Computed values

crystal, system, theory, remark, Δφ on adsorption [eV], highest adsorbate normal-mode frequency (harmonic approximation) [1/cm]
AlH(CH3) adsorbed on Al-terminated γ-TiAl(110) precovered with 19.0 Ti per nm², 1.37 nm² cell, rev-vdW-DF2, the surface itself rearranges; the layer rearranges into a lower form than its reference; an adsorbed state may be short-lived, -0.06, 2883